Q: What does CCSD(T)//PBE0-D3(BJ) give for the gas-phase reaction InBr3(SMe2) → InBr3 + Me2S?
A: The bond dissociation enthalpy at 298 K is 104.6 kJ/mol.

Task: estimate the r2SCAN-D4//PBE0-D3(BJ) result for the gas-phase reaction YCp2(iPr) → YCp2 + iPr (remark: not checked against measurements).
Answer: bond dissociation enthalpy at 298 K 234.6 kJ/mol

Task: estimate the r2SCAN-D4//PBE0-D3(BJ) result for the gas-phase reaction Ta(OtBu)5 → Ta(OtBu)4 + OtBu (remark: not checked against measurements).
Answer: bond dissociation enthalpy at 298 K 397.1 kJ/mol

Q: What does r2SCAN-D4//PBE0-D3(BJ) give for the gas-phase reaction GaHF2 → GaHF + F (remark: not checked against measurements)?
A: The bond dissociation enthalpy at 298 K is 523.8 kJ/mol.

Task: estimate the ωB97M(2)//PBE0-D3(BJ) result for the gas-phase reaction PH2(tBu) → PH(tBu) + H.
Answer: bond dissociation enthalpy at 298 K 343.9 kJ/mol

Q: What does ωB97M(2)//PBE0-D3(BJ) give for the gas-phase reaction GaMe2(acac) → GaMe2 + acac (acac: acetylacetonato) (remark: not checked against measurements)?
A: The bond dissociation enthalpy at 298 K is 463.1 kJ/mol.

Task: estimate the ωB97M-V//PBE0-D3(BJ) result for the gas-phase reaction WOCl4(CO) → WOCl4 + CO (remark: this method missed its lab check).
Answer: bond dissociation enthalpy at 298 K 24.2 kJ/mol, Gibbs energy of reaction at 298 K and 1 bar -17 kJ/mol, Gibbs energy of reaction at 500 K and 1 bar -47 kJ/mol and Gibbs energy of reaction at 700 K and 1 bar -76 kJ/mol

Q: What does r2SCAN-D4//PBE0-D3(BJ) give for the gas-phase reaction ZnCl(NEtMe) → Zn(NEtMe) + Cl?
A: The bond dissociation enthalpy at 298 K is 443.1 kJ/mol.

Q: What does CCSD(T)//PBE0-D3(BJ) give for the gas-phase reaction Zr(NEtMe)(OMe)3 → Zr(OMe)3 + NEtMe (remark: not checked against measurements)?
A: The bond dissociation enthalpy at 298 K is 360.2 kJ/mol.

Task: estimate the CCSD(T)//PBE0-D3(BJ) result for the gas-phase reaction Se(OH)2 → Se(OH) + OH (remark: not checked against measurements).
Answer: bond dissociation enthalpy at 298 K 283.9 kJ/mol

Task: estimate the r2SCAN-D4//PBE0-D3(BJ) result for the gas-phase reaction TeCl(OEt) → TeCl + OEt (remark: not checked against measurements; spin-orbit coupling is treated only roughly).
Answer: bond dissociation enthalpy at 298 K 203.3 kJ/mol

Q: What does CCSD(T)//PBE0-D3(BJ) give for the gas-phase reaction Nb(NtBu)I3 → Nb(NtBu)I2 + I (remark: not checked against measurements)?
A: The bond dissociation enthalpy at 298 K is 308.8 kJ/mol.

Task: estimate the ωB97M-V//PBE0-D3(BJ) result for the gas-phase reaction ZnEt2(OH2) → ZnEt2 + H2O (remark: not checked against measurements).
Answer: bond dissociation enthalpy at 298 K 22.9 kJ/mol, Gibbs energy of reaction at 298 K and 1 bar -17 kJ/mol, Gibbs energy of reaction at 500 K and 1 bar -45 kJ/mol and Gibbs energy of reaction at 700 K and 1 bar -71 kJ/mol

Task: estimate the r2SCAN-D4//PBE0-D3(BJ) result for the gas-phase reaction Hf(nBu)(NMe2)3 → Hf(NMe2)3 + nBu (remark: not checked against measurements).
Answer: bond dissociation enthalpy at 298 K 287.5 kJ/mol

Q: What does PBE0-D3(BJ) give for the gas-phase reaction HfCl3(NCO) → HfCl3 + NCO (remark: not checked against measurements)?
A: The bond dissociation enthalpy at 298 K is 513.5 kJ/mol and the reaction entropy at 298 K and 1 bar is 165 J/(mol K).

Q: What does r2SCAN-D4//PBE0-D3(BJ) give for the gas-phase reaction RhCp(C2Me2)(CO) → RhCp(CO) + butyne (C2Me2: 2-butyne, butyne: 2-butyne) (remark: not checked against measurements; the program warned about an electronic state; a ground state's spin is unsure)?
A: The bond dissociation enthalpy at 298 K is 197.0 kJ/mol.

Q: What does r2SCAN-D4//PBE0-D3(BJ) give for the gas-phase reaction ZnHMe → ZnH + Me (remark: the same calculation in ωB97M-V missed its lab check)?
A: The bond dissociation enthalpy at 298 K is 288.8 kJ/mol.

Task: estimate the ωB97M(2)//PBE0-D3(BJ) result for the gas-phase reaction AlH2(OH) → AlH(OH) + H (remark: not checked against measurements).
Answer: bond dissociation enthalpy at 298 K 354.8 kJ/mol

Q: What does r2SCAN-D4//PBE0-D3(BJ) give for the gas-phase reaction RhCp(vtms)(CO) → RhCp(vtms) + CO (vtms: vinyltrimethylsilane) (remark: not checked against measurements)?
A: The bond dissociation enthalpy at 298 K is 197.2 kJ/mol.

Q: What does ωB97M-V//PBE0-D3(BJ) give for the gas-phase reaction BH2(OMe) → BH2 + OMe (remark: not checked against measurements)?
A: The bond dissociation enthalpy at 298 K is 586.9 kJ/mol, the Gibbs energy of reaction at 298 K and 1 bar is 539 kJ/mol, the Gibbs energy of reaction at 500 K and 1 bar is 506 kJ/mol and the Gibbs energy of reaction at 700 K and 1 bar is 473 kJ/mol.

Task: estimate the ωB97M(2)//PBE0-D3(BJ) result for the gas-phase reaction GaCl2(OtBu) → GaCl2 + OtBu (remark: not checked against measurements).
Answer: bond dissociation enthalpy at 298 K 374.9 kJ/mol

Q: What does r2SCAN-D4//PBE0-D3(BJ) give for the gas-phase reaction SiMe2(NH2)2 → SiMe2(NH2) + NH2 (remark: not checked against measurements)?
A: The bond dissociation enthalpy at 298 K is 428.5 kJ/mol.

Task: estimate the PBE0-D3(BJ) result for the gas-phase reaction TiCl3I → TiCl3 + I.
Answer: bond dissociation enthalpy at 298 K 224.9 kJ/mol and reaction entropy at 298 K and 1 bar 135 J/(mol K)

Q: What does PBE0-D3(BJ) give for the gas-phase reaction RuCpMe(CO)2 → RuMe(CO)2 + Cp (remark: not checked against measurements)?
A: The bond dissociation enthalpy at 298 K is 405.0 kJ/mol and the reaction entropy at 298 K and 1 bar is 226 J/(mol K).

Q: What does r2SCAN-D4//PBE0-D3(BJ) give for the gas-phase reaction Ta(NtBu)(OEt)3 → Ta(NtBu)(OEt)2 + OEt (remark: not checked against measurements)?
A: The bond dissociation enthalpy at 298 K is 453.4 kJ/mol.

Task: estimate the ωB97M(2)//PBE0-D3(BJ) result for the gas-phase reaction Fe(dmae)3 → Fe(dmae)2 + dmae (dmae: 2-dimethylaminoethoxo) (remark: not checked against measurements; a ground state's spin is unsure).
Answer: bond dissociation enthalpy at 298 K 264.5 kJ/mol

Q: What does r2SCAN-D4//PBE0-D3(BJ) give for the gas-phase reaction GeCl3(OMe) → GeCl3 + OMe (remark: not checked against measurements)?
A: The bond dissociation enthalpy at 298 K is 325.6 kJ/mol.

Q: What does PBE0-D3(BJ) give for the gas-phase reaction PH3 → PH2 + H?
A: The bond dissociation enthalpy at 298 K is 332.5 kJ/mol and the reaction entropy at 298 K and 1 bar is 117 J/(mol K).

Q: What does r2SCAN-D4//PBE0-D3(BJ) give for the gas-phase reaction TiBr(OMe)3 → Ti(OMe)3 + Br?
A: The bond dissociation enthalpy at 298 K is 380.1 kJ/mol.

Task: estimate the ωB97M(2)//PBE0-D3(BJ) result for the gas-phase reaction AgCl(vtms) → AgCl + SiMe3(vinyl) (vtms: vinyltrimethylsilane) (remark: not checked against measurements).
Answer: bond dissociation enthalpy at 298 K 132.7 kJ/mol

Task: estimate the ωB97M(2)//PBE0-D3(BJ) result for the gas-phase reaction SnHEt3 → SnEt3 + H.
Answer: bond dissociation enthalpy at 298 K 318.4 kJ/mol

Task: estimate the CCSD(T)//PBE0-D3(BJ) result for the gas-phase reaction YCl3(OH2) → YCl3 + H2O (remark: not checked against measurements).
Answer: bond dissociation enthalpy at 298 K 116.2 kJ/mol